SnPt2Si2 (space group P6_3/mmc, hexagonal), neutral V_Pt center, Pt-rich growth conditions
functional: r2SCAN meta-GGA
E_f: 2.5 eV

HgCd2O3 (space group Immm), neutral Cd vacancy, Cd-rich
functional: r2SCAN meta-GGA
E_f: 4.0 eV

CuO (space group P42/mmc), neutral O vacancy, O-rich
functional: r2SCAN meta-GGA
E_f: 2.7 eV

Rh6La3Sb5 (space group Pmmn, orthorhombic), neutral V_Sb center, Sb-rich growth conditions
functional: r2SCAN meta-GGA
E_f: 3.0 eV

Sc2CdS4 (space group Fd-3m, cubic), neutral V_S center, S-rich growth conditions
functional: r2SCAN meta-GGA
E_f: 3.5 eV

PtHoAs (space group P6_3/mmc, hexagonal), neutral V_Ho center, Ho-rich growth conditions
functional: r2SCAN meta-GGA
E_f: 4.1 eV

SrMn3P3O12 (space group Imma, orthorhombic), neutral V_Mn center, Mn-rich growth conditions
functional: r²SCAN+U
E_f: 5.2 eV

Ba2SrUO6 (space group R-3), neutral O vacancy, O-rich
functional: r2SCAN meta-GGA
E_f: 5.0 eV

RuCa2BaO5 (space group Immm, orthorhombic), neutral V_O center, O-rich growth conditions
functional: r2SCAN meta-GGA
E_f: 4.1 eV

GaCu3Se4 (space group I-42m, tetragonal), neutral V_Cu center, Cu-rich growth conditions
functional: r2SCAN meta-GGA
E_f: 1.3 eV

YAg3Te3 (space group R-3), neutral Ag vacancy, Ag-rich
functional: r²SCAN+rVV10
E_f: 0.4 eV

Ni2GeO4 (space group Fd-3m), neutral Ni vacancy, Ni-rich
functional: r2SCAN meta-GGA
E_f: 3.9 eV

MnCa4F10 (space group R-3m, rhombohedral), neutral V_Mn center, Mn-rich growth conditions
functional: r²SCAN+U
E_f: 5.6 eV

Pt3Bi2S2 (space group I213), neutral S vacancy, S-rich
functional: r2SCAN meta-GGA
E_f: 1.8 eV

Al4Au3Zr2 (space group Cmce, orthorhombic), neutral V_Zr center, Zr-rich growth conditions
functional: r2SCAN meta-GGA
E_f: 3.1 eV

Ti8C3N4 (space group C2/m, monoclinic), neutral V_N center, N-rich growth conditions
functional: r2SCAN meta-GGA
E_f: 3.1 eV

BeCd4Te5 (space group I-4, tetragonal), neutral V_Te center, Te-rich growth conditions
functional: r²SCAN+rVV10
E_f: 2.6 eV

CuLuS2 (space group Pnma, orthorhombic), neutral V_Cu center, Cu-rich growth conditions
functional: r2SCAN meta-GGA
E_f: 0.5 eV

2H-CuScO2 (space group P63/mmc), neutral O vacancy, O-rich
functional: r2SCAN meta-GGA
E_f: 5.7 eV

BeCdTe2 (space group I-42d, tetragonal), neutral V_Te center, Te-rich growth conditions
functional: r²SCAN+rVV10
E_f: 3.0 eV

Zn2Pd2Ba (space group Fddd, orthorhombic), neutral V_Ba center, Ba-rich growth conditions
functional: r²SCAN+rVV10
E_f: 3.3 eV

Ag2BeGeS4 (space group I-4), neutral S vacancy, S-rich
functional: r2SCAN meta-GGA
E_f: 1.9 eV

RhAcSr (space group Pmmn, orthorhombic), neutral V_Sr center, Sr-rich growth conditions
functional: r2SCAN meta-GGA
E_f: 1.9 eV

IrRuO4 (space group Cmmm, orthorhombic), neutral V_O center, O-rich growth conditions
functional: r2SCAN meta-GGA
E_f: 3.8 eV